Simulation summary

Task: estimate the r2SCAN+rVV10 result for orthorhombic Mn5CP2 (space group Pmna).
Answer: net spin moment 0.13 μ_B/atom

Q: What does r2SCAN+U+rVV10 give for orthorhombic WSeF2 (space group Cmme)?
A: The net spin moment is 0.00 μ_B/atom.

Q: What does r²SCAN give for hexagonal chromium mononitride (space group P63/mmc)?
A: The net spin moment is 0.00 μ_B/atom.

Q: What does r²SCAN give for tetragonal Ta2WC2 (space group P4/nmm)?
A: The net spin moment is 0.00 μ_B/atom.

Q: What does r²SCAN give for MnThN3 (space group Pm-3m) (remark: the magnetic order is undecided)?
A: The net spin moment is 0.00 μ_B/atom.

Q: What does r²SCAN give for monoclinic ScW2N5 (space group P21/c)?
A: The net spin moment is 0.00 μ_B/atom.

Q: What does r2SCAN+rVV10 give for orthorhombic VNi3P3 (space group Pbca) (remark: the magnetic order is undecided)?
A: The net spin moment is 0.00 μ_B/atom.

Task: estimate the r2SCAN+rVV10 result for trigonal CsBa2Au2Bi (space group P-3m1).
Answer: net spin moment 0.00 μ_B/atom